Simulation summary

Task: estimate the DFT (r2SCAN) result for ullmannite-type BiIrS.
Answer: net magnetization 0.00 μ_B/atom